DFT results

Formula; Symmetry; Case; Theory; Density of electronic states g(E) within roughly 0.4 eV on either side of the Fermi level [states/eV per atom]
lanthanum copper oxide (La2CuO4); Cmce; neutral lanthanum vacancy (V(La)), supercell size: 28 atoms; DFT (PBE); 0.320